- O5 V1 W1 (Pmn2_1): DFT-PBEsol mass density 5.931 g cm⁻³, average nearest-neighbor distance ⟨dNN⟩ 1.792 Å, lattice parameter along the a axis 3.789 Å, b-axis lattice constant 3.838 Å, unit cell dimension c 12.12 Å, average distance from the V site to the atoms in its nearest-neighbour shell 1.614 Å